Simulation summary

Calculations on adsorbed HCl on NiSi(111) (mixed Ni/Si termination, Cl precoverage 3.5 nm⁻²) (supercell area of 1.16 nm²) with rev-vdW-DF2 (remark: this method missed its lab check on clean surfaces) yield a surface binding energy of the adsorbate, Eb (negative if bound) of -0.27 eV and a ΔΔE_ads vs. clean surface (positive = weaker binding) of 0.01 eV.
Calculations on H₂O on a fluorinated monoclinic HfO₂(001) slab with 7.6 F in bridging sites per nm² (molecular adsorption, coverage 0.95 nm⁻²) with r2SCAN+rVV10 (remark: not checked against measurements; one of several forms of this termination; the surface is metastable, as it has a lower form) yield an adsorption energy, negative when adsorption is favourable of -1.36 eV.
Calculations on incoming F atom adsorbed on Ir(111) with 11.6 F per nm² already on the surface (supercell area of 1.03 nm²) with optB88-vdW//rev-vdW-DF2 (remark: the same calculation in rev-vdW-DF2 missed its lab check on clean surfaces) yield a surface binding energy of the adsorbate, Eb (negative if bound) of -3.50 eV and a ΔΔE_ads vs. clean surface (positive = weaker binding) of 0.12 eV.
Calculations on the SiH₂Cl₂ adsorption complex on clean Cu(100) (molecular adsorption, coverage 0.99 nm⁻²) with vdW-DF2 (remark: the same calculation in r2SCAN+rVV10 missed its lab check; at best metastable, as a reacted form is lower in r2SCAN+rVV10) yield an adsorption energy, negative when adsorption is favourable of -0.29 eV.
With RPBE-D3//r2SCAN+rVV10, we obtain for H₂O₂ on pristine rutile-type TiO₂(110) (molecular adsorption, coverage 0.87 nm⁻²) (remark: depends on the slab's thickness) an adsorption energy, negative when adsorption is favourable of -0.88 eV.
With r2SCAN+rVV10//rev-vdW-DF2, we obtain for AlH₂I on the Al-terminated (110) surface of Al₃Ta (remark: the same calculation in rev-vdW-DF2 missed its lab check) a surface binding energy of the adsorbate, Eb (negative if bound) of -2.53 eV and an energy of formation from Al(s), HI(g) and H₂(g) of -2.52 eV.
With rev-vdW-DF2//r2SCAN+rVV10, we obtain for TiCp2Me2 adsorbed on hydroxylated α-Al2O3(0001), with 15.3 bridging OH per nm² (molecular adsorption, coverage 0.73 nm⁻²) (remark: not checked against measurements) an adsorption energy, negative when adsorption is favourable of -0.74 eV.
With HSE06-D3//r2SCAN+rVV10, we obtain for MoCl₅ on mono-H-terminated Si(100)-(2×1), both dimer atoms carrying one H each (molecular adsorption, coverage 0.85 nm⁻²) (remark: not checked against measurements; the gap nearly closes, so it's sensitive to the cell and method) an adsorption energy, negative when adsorption is favourable of -1.00 eV.
With rev-vdW-DF2, we obtain for CH3CCH adsorbed on Si-terminated C54-TiSi2(111) (remark: this method missed its lab check) a surface binding energy of the adsorbate, Eb (negative if bound) of -2.35 eV and a formation energy ΔEf with respect to gaseous CH₄ and H₂ of 2.48 eV.
Calculations on Hf(NEt2)4 adsorbed on amorphous SiO2 with 4.1 Si-CH3 per nm² (molecular adsorption, coverage 0.34 nm⁻²) with RPBE-D3//r2SCAN+rVV10 (remark: not checked against measurements; one small patch, and a learned potential made the glass) yield an adsorption energy, negative when adsorption is favourable of -0.85 eV.
Calculations on ZnEt2 adsorbed on fluorinated bixbyite In2O3(111), with 3.4 bridging F per nm² (coverage 0.56 per nm², intact) with r2SCAN+rVV10 (remark: not checked against measurements; at best metastable, as a reacted form is lower in r2SCAN+rVV10; a bond of the surface opens) yield an adsorption energy, negative when adsorption is favourable of -1.34 eV.
With HSE06-D3//r2SCAN+rVV10, we obtain for SiH2(NEt2)2 adsorbed on amorphous Si3N4 with 4.3 NH2 and 4.3 NH per nm² (molecular adsorption, coverage 0.43 nm⁻²) (remark: not checked against measurements; one small patch, and a learned potential made the glass; the surface is metastable, as it has a lower form) an adsorption energy, negative when adsorption is favourable of -1.00 eV.
Calculations on H2O adsorbed on bare CoSi2(111), ending in a Si-Co-Si trilayer (coverage 0.91 per nm², intact) with rev-vdW-DF2 (remark: not checked against measurements) yield an adsorption energy, negative when adsorption is favourable of -0.36 eV.
With ωB97M-V//r2SCAN+rVV10, we obtain for SiH(NMe2)3 adsorbed on a free monolayer of MoS2 (coverage 0.72 per nm², intact) (remark: not checked against measurements) an adsorption energy, negative when adsorption is favourable of -0.74 eV.
Calculations on Mo(C6H6)2 adsorbed on Mo(110) precovered with 9.1 O per nm² (1.75 nm² cell) with r2SCAN+rVV10//rev-vdW-DF2 (remark: the same calculation in rev-vdW-DF2 missed its lab check on clean surfaces) yield a surface binding energy of the adsorbate, Eb (negative if bound) of -2.10 eV and a ΔΔE_ads vs. clean surface (positive = weaker binding) of 0.17 eV.
Calculations on SiCl₄ on the (0001) face of hydroxylated hexagonal La₂O₃ with 10.0 OH/nm² (molecular adsorption, coverage 0.83 nm⁻²) with RPA@PBEsol//r2SCAN+rVV10 (remark: not checked against measurements; one of several forms of this termination; the surface is metastable, as it has a lower form; at best metastable, as a reacted form is lower in r2SCAN+rVV10; a bond of the surface opens) yield an adsorption energy, negative when adsorption is favourable of -2.16 eV.
Calculations on atomic N adsorbed on θ-TaN(0001), with a full layer of NH in the places of the next N (coverage 1.12 per nm²) with rev-vdW-DF2 (remark: not checked against measurements; an idealized termination; a bond of the surface opens) yield an adsorption energy, negative when adsorption is favourable of -3.83 eV and an energy of adsorption from half an isolated N₂ molecule of 1.33 eV.
With rev-vdW-DF2, we obtain for TiBr3 adsorbed on Si-terminated TiSi(210) (axes b < c < a) (remark: this method missed its lab check) a surface binding energy of the adsorbate, Eb (negative if bound) of -3.37 eV and an energy of formation from Ti(s), HBr(g) and H₂(g) of -6.09 eV.
Calculations on HI on the Al-terminated (100) surface of RuAl with rev-vdW-DF2 (remark: this method missed its lab check) yield a surface binding energy of the adsorbate, Eb (negative if bound) of -0.37 eV.
With RPBE-D3//r2SCAN+rVV10, we obtain for HfCl₄ adsorbed on the hydroxylated (1̄11) surface of monoclinic ZrO₂ carrying 2.3 terminal OH, 2.3 bridging OH and 2.3 H₂O per nm² (molecular adsorption, coverage 0.75 nm⁻²) (remark: not checked against measurements; a bond of the surface opens) an adsorption energy, negative when adsorption is favourable of -2.03 eV.
With r2SCAN+rVV10, we obtain for AlCl3 adsorbed on bare tetragonal SrTiO3(001), SrO-ended (coverage 0.83 per nm², intact) (remark: not checked against measurements; the real surface's reconstruction is left out; counts from the monomer, though the vapour can be largely dimers) an adsorption energy, negative when adsorption is favourable of -4.50 eV.
Calculations on adsorbed cyclopentadiene (C5H6) on Pt(111) with optB88-vdW//rev-vdW-DF2 (remark: the same calculation in rev-vdW-DF2 missed its lab check) yield a surface binding energy of the adsorbate, Eb (negative if bound) of -2.25 eV and a formation energy ΔEf with respect to gaseous CH₄ and H₂ of 3.72 eV.
With r2SCAN+rVV10, we obtain for PH₃ adsorbed on clean Ge(100)-(2×2), primitive cell, buckled dimers (molecular adsorption, coverage 0.78 nm⁻²) (remark: this method missed its lab check) an adsorption energy, negative when adsorption is favourable of -1.04 eV.
Calculations on AsH₃ on a single free h-BN sheet (molecular adsorption, coverage 0.74 nm⁻²) with ωB97M-V//r2SCAN+rVV10 (remark: not checked against measurements) yield an adsorption energy, negative when adsorption is favourable of -0.23 eV.
With rev-vdW-DF2, we obtain for WCl₅/O-terminated TiN(111), the O filling every site of the would-be next N layer (molecular adsorption, coverage 1.08 nm⁻²) (remark: not checked against measurements; an idealized termination; at best metastable, as a reacted form is lower in r2SCAN+rVV10) an adsorption energy, negative when adsorption is favourable of -0.47 eV.
With r2SCAN+rVV10//rev-vdW-DF2, we obtain for HCHO adsorbed on Hf/N-terminated HfN(100) (remark: the same calculation in rev-vdW-DF2 missed its lab check; the program warned about an electronic state) a surface binding energy of the adsorbate, Eb (negative if bound) of -2.88 eV and a formation energy E_f with respect to gaseous CH₄, H₂O and H₂ of -0.27 eV.
Calculations on cyclo[CH2CH2CH2CHCH] adsorbed on Ru(0001) with rev-vdW-DF2 (remark: this method missed its lab check) yield a surface binding energy of the adsorbate, Eb (negative if bound) of -1.54 eV and a formation energy ΔEf with respect to gaseous CH₄ and H₂ of 3.27 eV.